Calculated properties

| Crystal | Space group | System | Method | Computed min. direct gap [eV] |
|---|---|---|---|---|
| orthorhombic PbGe<sub>3</sub>O<sub>8</sub> | Cmmm, #65 | cell parameters taken from SnGe<sub>3</sub>O<sub>8</sub> | HSE06 | 2.687 |
| AgSi2P3 | Imm2 | - | r2SCANh+SOC | 0.450 |